formula  space group  system  theory  remark  result
Sn5(BF4)F9  P21/c  Ge-for-B substitution (GeB)  HSE  -  transition level above valence band (+1/-1) 2.02 eV; transition level below conduction band (+1/-1) 2.90 eV
RbPt2S3  R-3m  F on S's site, in the growth that favours it most  r2SCAN with HSE06 band edges  -  formation energy with Fermi level at valence band top (charge +1) 1.30 eV; formation energy with Fermi level at valence band top (charge 0) 2.35 eV; formation energy with Fermi level at valence band top (charge -1) 4.02 eV
TiTaO4 (titanium tantalum oxide)  I41md  (310) surface, outermost layer 2 O, subsurface 2 O, TiTa and 2 O, from the bulk band edges  r2SCAN+U  -  ionization potential 5.18 eV
(211)-oriented Mg4P6ON12 surface  I-43m  outermost layer a half-occupied layer of N, subsurface N and, on the other side, outermost layer a half-occupied layer of N, subsurface 2 P  r²SCAN  -  mean surface energy 2.23 J/m²; mean tensile surface stress averaged over directions 0.3 N/m
SmPt2Si2  P4/nmm  (001) surface, ending in half a plane of Sm over Si  r²SCAN  -  work function 2.32 eV
InVI4 (indium vanadium iodide)  C2/m  -  r2SCAN+U+rVV10  -  calculated band gap with spin-orbit coupling 0.00 eV
CdBe2Se3 (cadmium beryllium selenide)  Fdd2  Be vacancy (VBe), Wyckoff position 8a (0, 0, 0.5)  r2SCAN with HSE06 band edges  further charges may be stable  unpaired electrons (charge -1) 1; unpaired electrons (charge -2) 0.00
BiScO4 (bismuth scandium oxide)  P2/c  (001) surface, outermost layer a half-occupied layer of O, subsurface a half-occupied layer of O and BiSc  r²SCAN  -  filled surface states above valence top 0.88 eV; tensile surface stress averaged over directions -1.5 N/m
Li3NbO4 (lithium orthoniobate)  P2/c  Mg-for-Li substitution (MgLi), crystallographic site 2e, x/a = 0, y/b = 0.63, z/c = 0.25  HSE  further charges may be stable  transition level above valence band (+1/-1) 4.50 eV; transition level below conduction band (+1/-1) 0.98 eV
(101)-oriented D023 titanium trialuminide surface  -  outermost layer a half-occupied layer of Al, subsurface Al, Al, Al and Ti  r²SCAN  -  work function 4.36 eV
Ca3Ga2N4  C2/c  Ga on N's site, site 8f at 0.12 0.33 0.02  r2SCAN with HSE06 band edges  further charges may be stable  emission width at 300 K (hole capture at charge -1) 0.46 eV
GaN (gallium nitride)  -  Be–Mg complex (BeGa–MgGa)  r²SCAN  -  lowest energy found relative to the nearest pair (charge -2, 4.5 Å apart) -0.14 eV
CuHgInTe3  Cm  (010) surface, ending in CuHgInTe3 over CuHgInTe3  r2SCAN+rVV10  -  tensile surface stress averaged over directions 0.4 N/m
Cr2B3 (chromium boride)  Cmcm  (131) surface, outermost layer B, subsurface CrB2  r²SCAN  -  work function 4.96 eV
A-type lanthanum oxide  -  N–vacancy complex (NO–VLa)  HSE  -  net spin moment (charge +2) 0 μB; net spin moment (charge +1) 1 μB; net spin moment (charge -3) 1 μB; net spin moment (charge -4) 0 μB
orthorhombic germanium disulfide  -  As-for-Ge substitution (AsGe), Wyckoff position 8a (0, 0, 0)  r2SCAN+rVV10 with HSE06 band edges  -  unpaired electrons (charge +1) 0.00; unpaired electrons (charge 0) 1; unpaired electrons (charge -1) 0.00
monoclinic gallium(III) sulfide  Cc  P-for-S substitution (PS), Wyckoff position 4a (0.36, 0.41, 0.12)  r2SCAN with HSE06 band edges  -  emission width at 300 K (electron capture at charge 0) 0.43 eV
In2(CN2)3  R-3c  N antisite on the In site (NIn), host decomposition products as atomic reservoirs  r2SCAN with HSE06 band edges  -  formation energy with Fermi level in mid gap 7.14 eV
CoNbO4 (cobalt niobium oxide)  C2/m  (100) surface, outermost layer O, subsurface Nb, from the bulk band edges  HSE  -  ionization potential 10.68 eV
(100)-oriented La5Ge2C2 surface  Pbam  outermost layer La, subsurface La and GeC  r²SCAN  -  outer atoms move out from slab middle (La) -0.11 Å
TlLuTe2 (thallium lutetium telluride)  R-3m  Mg-for-Lu substitution (MgLu), in the growth environment that most promotes this defect  r2SCAN+rVV10 with HSE06 band edges  Its formation energy is below zero at every Fermi level, so either the crystal takes up this defect in bulk, or a competing phase that would limit it isn't listed  formation energy with Fermi level in mid gap -0.71 eV
scheelite-type LuVO4  I41/a  neutral O vacancy, O-rich  r²SCAN  -  formation energy 5.21 eV
BiInS3  Pnma  S on In's site  r2SCAN+rVV10 with HSE06 band edges  -  transition level above valence band (+1/0) 1.35 eV; transition level below conduction band (+1/0) 0.82 eV; transition level above valence band (0/-1) 1.40 eV; transition level below conduction band (0/-1) 0.78 eV
LaPd4Sb  Cmmm  (110) surface, ending in half a plane of PdSb over Pd  r²SCAN  -  tensile surface stress averaged over directions 1.6 N/m